Relaxed structures from a DFT study of an N dangling bond (backed by two Si and one Ga) near the interface of Si3N4 on the polar faces of Al0.25Ga0.75N

They can include metastable forms and reference structures, such as a clean host or a free molecule. Learned potentials proposed many of the starting structures, and made any amorphous part.

A periodic cell (Al40Ga110H41N292Si100, net moment 1 μB), relaxed in HSE06:
583
Lattice="11.0371 11.4701 0 -11.9201 11.4701 0 -0.3003 -0.2072 23.7841" pbc="T T T"
H -4.172 10.313 0.015
H 7.292 10.322 0.021
N 0.035 6.635 0.535
N -1.722 12.672 0.471
N 9.755 12.673 0.478
N -0.402 18.102 0.532
N -2.307 4.412 0.678
N -2.747 15.878 0.673
N 0.748 3.525 0.842
N 2.123 8.901 0.845
N -0.916 9.683 0.826
N -7.172 11.077 0.765
N 4.305 11.076 0.77
N -4.928 13.451 0.802
N 6.55 13.452 0.802
N -8.087 14.186 0.831
N 3.391 14.186 0.829
N 0.31 14.993 0.833
N -5.829 16.496 0.76
N 5.647 16.499 0.762
N 1.681 20.373 0.849
N -1.357 21.154 0.83
N -3.174 7.376 0.918
N -6.235 8.045 0.915
N 5.244 8.042 0.914
N -3.614 18.844 0.918
N 3.098 5.806 0.966
N -4.007 10.422 1.004
N 7.47 10.422 1.008
N -10.284 11.889 0.965
N 1.195 11.887 0.957
N 2.658 17.279 0.964
Ga -3.175 13.967 1.24
Ga 8.301 13.972 1.245
Ga -1.34 7.862 1.335
Al -2.226 10.972 1.318
Al 9.25 10.971 1.32
Ga -1.779 19.329 1.331
Al 0.405 1.681 1.36
Ga -0.53 4.877 1.395
Ga -3.647 5.577 1.441
Ga 1.786 7.052 1.373
Al 0.838 10.191 1.423
Ga -5.381 11.744 1.419
Ga 6.095 11.746 1.423
Ga -8.555 12.365 1.435
Ga 2.922 12.365 1.433
Al -0.036 13.149 1.353
Ga -6.232 14.662 1.397
Ga 5.245 14.664 1.395
Ga -0.968 16.342 1.389
Ga -4.085 17.044 1.438
Ga 1.345 18.522 1.373
Al 0.397 21.662 1.428
Ga 2.579 4.094 1.459
Al 4.764 6.268 1.451
Ga -4.491 8.634 1.545
Ga 6.987 8.632 1.543
Ga -7.577 9.332 1.496
Ga 3.9 9.33 1.495
Ga 2.137 15.565 1.455
Al 4.322 17.741 1.454
N -2.251 10.939 3.235
N 9.227 10.939 3.237
N 0.358 1.758 3.278
N -2.687 2.519 3.253
N -0.516 4.85 3.309
N -1.377 7.844 3.294
N 0.861 10.077 3.33
N -0.084 13.228 3.27
N -3.127 13.987 3.251
N -0.956 16.319 3.304
N -1.818 19.313 3.292
N 0.42 21.549 3.336
N 2.576 4.054 3.407
N -3.653 5.551 3.365
N -6.652 6.332 3.375
N 4.827 6.33 3.373
N 1.732 7.114 3.371
N -7.58 9.325 3.423
N 3.897 9.323 3.42
N -5.393 11.676 3.37
N 6.085 11.677 3.371
N -8.425 12.426 3.385
N 3.052 12.427 3.381
N -6.259 14.793 3.358
N 5.219 14.795 3.355
N 2.133 15.526 3.402
N -4.094 17.018 3.363
N 1.291 18.586 3.371
N -4.53 8.616 3.452
N 6.948 8.615 3.451
Ga -2.277 4.29 3.95
Al 3.041 5.832 3.917
Ga -0.932 9.65 3.933
Ga -10.231 11.92 3.918
Ga 1.245 11.919 3.915
Ga -1.821 12.714 3.941
Ga 9.654 12.715 3.941
Ga -4.92 13.484 3.925
Ga 6.555 13.486 3.925
Ga -2.717 15.758 3.947
Al 2.6 17.301 3.917
Ga -1.375 21.118 3.93
Ga 0.802 3.525 3.964
Ga -0.035 6.612 3.993
Ga -3.148 7.345 3.979
Al -6.261 8.081 4.016
Al 5.215 8.08 4.013
Al 2.138 8.856 3.998
Ga -4.024 10.437 3.97
Ga 7.452 10.436 3.969
Ga -7.131 11.145 4.038
Ga 4.344 11.145 4.034
Ga -8.016 14.226 3.991
Ga 3.461 14.227 3.986
Ga 0.362 14.992 3.962
Al -5.831 16.528 3.972
Al 5.647 16.528 3.973
Ga -0.475 18.079 3.99
Ga -3.59 18.812 3.975
Al 1.699 20.325 3.998
N 2.999 5.845 5.848
N 2.559 17.314 5.846
N -1.383 1.228 5.894
N 0.774 3.547 5.921
N -2.227 4.302 5.9
N -5.371 5.044 5.858
N -0.032 6.562 5.943
N -3.143 7.364 5.915
N -6.285 8.132 5.897
N 5.192 8.13 5.893
N -9.311 8.854 5.901
N 2.163 8.854 5.899
N -0.943 9.654 5.882
N -4.055 10.458 5.921
N 7.423 10.456 5.92
N -10.222 11.933 5.9
N 1.253 11.931 5.889
N -1.821 12.697 5.892
N -4.93 13.43 5.9
N 6.546 13.43 5.898
N -8.024 14.219 5.939
N 3.454 14.221 5.928
N 0.334 15.015 5.916
N -2.667 15.772 5.897
N -5.812 16.515 5.858
N -0.472 18.031 5.94
N -3.585 18.831 5.911
N -1.386 21.122 5.881
N -7.108 11.132 5.994
N 4.369 11.13 5.984
Ga 0.381 1.741 6.55
Ga -2.719 2.501 6.51
Ga 2.568 4.056 6.518
Al -0.498 4.806 6.522
Ga -3.605 5.562 6.497
Ga -6.704 6.321 6.514
Ga 4.774 6.322 6.514
Al 1.721 7.097 6.49
Ga -1.365 7.88 6.538
Ga -4.5 8.649 6.511
Ga 6.976 8.644 6.503
Al -7.581 9.365 6.526
Al 3.893 9.366 6.523
Ga -10.649 10.143 6.541
Ga -2.267 10.918 6.549
Ga 9.209 10.917 6.541
Al -5.365 11.686 6.534
Al 6.105 11.684 6.529
Ga -3.153 13.969 6.512
Ga -6.246 14.731 6.53
Ga 5.226 14.73 6.531
Ga 2.128 15.522 6.519
Al -0.935 16.272 6.52
Ga -4.045 17.028 6.495
Al 1.282 18.563 6.489
Ga -1.808 19.343 6.532
Ga 0.83 10.149 6.552
Ga -8.463 12.434 6.569
Ga 3.01 12.435 6.562
Ga -0.055 13.208 6.558
N -0.488 4.793 8.418
N -3.651 5.557 8.432
N 1.726 7.097 8.38
N 6.945 8.626 8.447
N -7.553 9.334 8.423
N 3.921 9.329 8.412
N -5.376 11.693 8.44
N 6.096 11.687 8.434
N -0.925 16.263 8.414
N -4.092 17.025 8.43
N 1.287 18.568 8.38
N 0.411 1.704 8.524
N -2.723 2.504 8.452
N 2.611 4.01 8.483
N -6.651 6.317 8.473
N 4.827 6.316 8.475
N -1.372 7.917 8.478
N -4.532 8.634 8.453
N -10.637 10.186 8.517
N 0.843 10.193 8.524
N -2.27 10.915 8.495
N 9.211 10.915 8.494
N 2.982 12.472 8.524
N -0.021 13.171 8.524
N -3.158 13.973 8.45
N -6.285 14.759 8.491
N 5.19 14.756 8.488
N 2.171 15.48 8.479
N -1.815 19.38 8.473
N -8.492 12.467 8.557
Ga -2.282 4.314 9.028
Ga -0.041 6.609 9.026
Ga -3.163 7.364 9.018
Al -6.25 8.086 9.032
Al 5.222 8.092 9.028
Ga -2.717 15.781 9.026
Ga -0.479 18.072 9.024
Ga -3.607 18.828 9.016
Ga -1.399 1.237 9.105
Ga 0.839 3.521 9.124
Al -5.371 5.034 9.05
Ga 3.02 5.822 9.087
Ga -9.325 8.856 9.108
Ga 2.151 8.861 9.112
Ga -4.045 10.415 9.111
Ga 7.424 10.408 9.083
Ga -7.137 11.124 9.063
Ga 4.309 11.134 9.062
Al -10.224 11.918 9.138
Ga -1.829 12.701 9.121
Ga -4.928 13.477 9.095
Ga 6.537 13.469 9.09
Al -8.014 14.245 9.087
Al 3.456 14.229 9.101
Ga 0.403 14.985 9.13
Al -5.809 16.508 9.053
Ga 2.582 17.284 9.089
Ga -0.925 9.705 9.214
Al 1.276 11.925 9.171
Ga -1.367 21.159 9.188
N -5.349 5 10.943
N -0.018 6.642 10.948
N -3.137 7.385 10.924
N -6.27 8.084 10.917
N 5.211 8.086 10.915
N -2.72 15.79 10.944
N -5.793 16.474 10.948
N -0.457 18.117 10.946
N -3.577 18.851 10.924
N -1.414 1.295 11.049
N -2.285 4.314 10.95
N 2.964 5.839 11.036
N 7.43 10.408 11.045
N 4.266 11.046 11.002
N -7.184 11.05 11.047
N -1.84 12.763 11.045
N -8.01 14.236 11.012
N 3.464 14.235 10.999
N 2.525 17.315 11.036
N 0.816 3.497 11.122
N -9.3 8.813 11.078
N 2.178 8.806 11.078
N -4.063 10.421 11.065
N -10.245 11.917 11.084
N 1.252 11.922 11.095
N 6.596 13.448 11.059
N -4.871 13.473 11.06
N 0.383 14.972 11.124
N -0.929 9.764 11.222
N -1.364 21.227 11.21
Ga -0.517 4.872 11.525
Ga -8.451 12.429 11.468
Ga -0.95 16.336 11.529
Al 0.339 1.718 11.642
Al -2.698 2.581 11.575
Ga -3.618 5.627 11.585
Ga -6.694 6.268 11.558
Ga 4.783 6.276 11.555
Ga -1.381 7.912 11.604
Ga -4.494 8.605 11.567
Ga 6.983 8.593 11.565
Al -7.551 9.249 11.609
Al 3.924 9.265 11.604
Ga 6.022 11.635 11.59
Al -0.09 13.179 11.644
Al -3.108 14.047 11.582
Ga 5.228 14.699 11.629
Ga -4.05 17.086 11.588
Ga -1.823 19.366 11.604
Al 1.666 7.075 11.676
Ga -5.407 11.684 11.654
Ga 3.037 12.437 11.702
Ga -6.227 14.71 11.651
Al 1.228 18.541 11.674
Ga 2.586 4.07 11.781
Ga 9.124 11.027 11.755
Ga 2.165 15.528 11.78
Ga -10.548 10.1 11.876
Ga 0.932 10.115 11.876
Ga -2.363 11.046 11.878
H 0.253 1.497 13.217
H -0.195 12.994 13.224
H 3.312 12.604 13.289
N -2.539 2.943 13.381
N -4.508 8.257 13.441
N 5.649 11.477 13.42
H -8.237 12.682 13.38
N -2.911 14.439 13.37
N -0.682 5.19 13.452
N -3.402 5.766 13.497
N -6.471 6.101 13.454
N 5 6.103 13.452
N 1.392 7.144 13.548
N -1.489 7.796 13.49
N 6.978 8.272 13.451
N -5.86 11.724 13.498
N -1.111 16.689 13.451
N -3.834 17.239 13.499
N 0.949 18.644 13.544
N -1.93 19.294 13.496
N -7.424 8.694 13.554
N 4.06 8.68 13.556
N -3.022 11.578 13.646
N 2.936 4.263 13.655
N -6.446 14.574 13.733
N 5.137 14.605 13.724
N 2.525 15.747 13.652
N 1.585 9.82 13.817
N -9.909 9.852 13.819
N 8.571 11.472 13.802
H -0.022 4.522 13.873
Si -2.328 4.564 13.928
H 4.261 9.614 13.946
H 6.108 14.848 13.943
Si -2.75 16.043 13.942
H -0.446 16.022 13.876
Si -3.085 7.415 14.004
Si -5.989 7.607 14.039
Si 5.489 7.61 14.042
H -7.215 9.608 13.981
H -5.473 14.643 14.048
Si -3.523 18.879 14.008
Si -0.218 6.834 14.113
Si -0.656 18.318 14.114
Si -7.38 16.124 14.203
Si 4.121 16.116 14.212
H 0.435 2.632 14.314
Si 2.385 8.336 14.315
Si -6.965 12.778 14.268
H 0.039 14.129 14.298
Si 1.938 19.825 14.316
H 9.303 10.975 14.355
Si 5.147 12.81 14.442
Si 6.947 11.187 14.486
Si -4.518 11.344 14.503
Si -2.906 13.127 14.46
Si 8.381 13.195 14.562
N 0.541 3.377 15.01
N 0.138 14.884 14.985
Si 2.157 3.896 15.118
Si -10.611 10.6 15.119
Si 0.909 10.589 15.118
N 6.806 12.853 15.141
Si 1.752 15.379 15.118
N -4.447 12.926 15.291
N -10.457 12.277 15.392
N 1.105 12.265 15.368
N -1.275 22.097 15.547
N -2.28 4.318 15.595
N -0.774 10.623 15.553
N -2.672 15.805 15.604
N -5.796 7.674 15.747
N -3.023 7.879 15.705
N -4.957 10.22 15.718
N -1.744 13.309 15.743
N -8.56 14.15 15.67
N 2.943 14.208 15.701
N -3.453 19.324 15.716
N -1.408 1.836 15.772
N 5.695 7.64 15.753
N 6.588 10.173 15.787
N -7.406 11.873 15.77
N 4.22 11.932 15.771
N -0.396 6.787 15.864
N -7.252 16.278 15.933
N 4.271 16.302 15.945
N -0.817 18.271 15.869
Si -0.875 3.454 16.029
N 2.815 8.028 16.006
N -8.677 8.061 16.004
Si -1.268 14.93 16.015
Si -0.151 0.789 16.147
Si -0.518 12.243 16.125
Si 2.587 12.647 16.14
H -2.438 5.111 16.199
N 1.93 5.239 16.247
Si -4.454 8.642 16.248
Si -8.994 12.628 16.208
H -2.821 16.592 16.217
N 1.519 16.732 16.247
Si 7.036 8.584 16.292
Si -1.682 7.599 16.741
Si -7.109 7.934 16.747
Si 4.378 7.917 16.743
Si -6.252 10.859 16.744
N -10.202 10.035 16.756
N 1.319 10.023 16.763
Si 5.27 10.86 16.777
Si -7.413 14.79 16.822
Si 4.1 14.81 16.839
Si -2.112 19.05 16.75
H -5.562 13.496 16.866
H 5.971 13.513 16.921
Si 3.425 5.388 17.048
Si 0.475 5.748 17.003
Si 0.061 17.223 17.003
Si 3.008 16.861 17.053
Si -0.336 10.189 17.158
Si -0.817 21.66 17.166
Si -8.977 9.164 17.448
N -7.246 9.571 17.393
N 4.256 9.559 17.381
N -0.422 4.209 17.47
Si 2.526 9.15 17.456
N -6.277 13.786 17.543
N -0.827 15.685 17.465
N 5.252 13.825 17.578
H -4.673 6.055 17.682
H -5.107 17.521 17.694
N -1.163 8.909 17.796
N 2.153 12.831 17.785
N -9.422 12.851 17.826
N -1.623 20.376 17.804
N -0.172 0.306 17.869
N -2.083 6.438 17.932
N 4.05 6.688 17.948
N -0.563 11.776 17.868
N -2.515 17.897 17.942
N 3.613 18.175 17.946
N 3.471 3.987 18.033
N -4.405 8.798 17.973
N 7.082 8.764 18.008
N -5.095 11.592 18
N 6.401 11.587 18.034
N 3.062 15.475 18.058
H -10.029 12.147 18.218
H 1.569 12.105 18.172
N 0.602 6.739 18.438
N 0.165 18.217 18.441
H -3.149 13.613 18.477
H 8.294 13.616 18.536
Si -3.554 6 18.636
Si -3.986 17.46 18.647
Si -4.116 10.376 18.71
Si 7.361 10.356 18.734
Si -9.276 14.221 18.82
Si 2.236 14.202 18.793
Si -1.425 3.894 18.911
Si -1.847 15.361 18.893
N -1.838 2.211 18.991
Si -6.023 12.745 18.985
Si 5.462 12.752 19.009
N -2.259 13.68 18.96
N -3.129 4.438 19.195
Si -0.919 6.523 19.219
N -9.379 8.85 19.184
N 2.114 8.837 19.191
N -3.561 15.896 19.193
Si -1.349 17.981 19.226
N -2.507 10.681 19.342
Si -1.546 12.155 19.262
Si 9.905 12.153 19.293
N 8.967 10.667 19.368
Si -4.982 8.143 19.539
Si -1.374 9.303 19.483
Si -1.819 20.763 19.5
Si 6.498 8.119 19.568
Si 4.268 6.277 19.671
Si 3.832 17.756 19.668
N 1.276 3.041 19.844
Si 1.598 7.261 19.787
N -6.953 11.415 19.798
N 4.54 11.405 19.812
N 0.867 14.503 19.826
Si 1.16 18.737 19.788
N -0.56 4.989 19.934
N -0.986 16.447 19.931
N -8.128 13.777 19.987
N 3.378 13.764 19.976
N -6.504 16.374 20.018
N 4.98 16.381 20.028
N 2.557 5.856 20.126
N -3.988 6.878 20.079
N -6.585 7.937 20.105
N 4.891 7.92 20.118
N 2.124 17.336 20.126
N -4.424 18.325 20.099
N -1.587 7.78 20.168
N 6.633 9.747 20.172
N -4.845 9.768 20.151
N -5.535 13.955 20.195
N 5.956 13.96 20.223
N -2.024 19.237 20.175
Si -4.378 4.062 20.291
Si -4.815 15.519 20.282
N -0.028 9.89 20.439
Si -9.766 10.066 20.426
Si 1.717 10.062 20.423
N -9.793 11.793 20.371
N 1.698 11.789 20.36
N -0.474 21.36 20.446
Si 1.108 4.668 20.477
Si 0.687 16.129 20.466
Si -6.699 9.748 20.639
Si -7.029 14.837 20.606
Si 4.453 14.84 20.611
Si 4.782 9.739 20.652
Si -8.158 12.209 20.65
Si 3.331 12.203 20.652
Si 1.118 1.602 20.92
Si 0.688 13.07 20.902
N -0.498 0.933 21.009
H -0.383 10.704 20.953
N -0.931 12.408 20.993
H -0.831 22.17 20.963
Si -2.798 7.38 21.309
H 0.146 8.222 21.343
Si -3.231 18.837 21.32
N 0.691 7.362 21.399
N 0.254 18.832 21.401
H -0.292 19.691 21.351
N -8.34 9.893 21.513
N 3.14 9.888 21.519
Si -4.221 10.097 21.752
Si 7.259 10.085 21.769
N -4.136 4.329 22.031
N -3.547 11.748 22.016
N 7.929 11.741 22.028
N -4.573 15.781 22.024
N 0.761 4.833 22.19
N -1.945 6.036 22.213
N -3.291 8.746 22.167
N 8.196 8.735 22.176
N -5.95 10.156 22.241
N 0.333 16.298 22.181
N -2.378 17.494 22.213
N 5.53 10.145 22.256
H -4.349 12.294 22.345
H 7.122 12.287 22.345
N -7.856 12.412 22.328
N 3.627 12.411 22.331
N -7.408 15.11 22.265
N 4.064 15.114 22.266
Si -1.674 1.254 22.385
N 1.662 2.3 22.404
N -1.376 3.035 22.387
H -6.022 6.142 22.393
H 5.472 6.134 22.387
Si -2.107 12.723 22.369
N 1.225 13.765 22.393
N -1.811 14.502 22.381
Si -0.179 6.244 22.494
Si -0.611 17.706 22.491
Si -2.527 4.41 22.688
Si -2.963 15.869 22.683
Si -7.427 10.83 22.798
Si 4.051 10.827 22.803
Si -6.154 16.214 22.788
Si 5.317 16.223 22.79
Si 0.362 3.352 22.902
Si -8.5 13.884 22.894
Si 2.979 13.882 22.892
Si -0.073 14.818 22.893
H 1.891 8.683 23.61
H -1.262 9.459 23.588
H 1.448 20.156 23.613
H -1.701 20.93 23.592
H -3.527 7.331 23.693
H -6.505 7.889 23.68
H 4.974 7.888 23.679
H -3.968 18.803 23.693
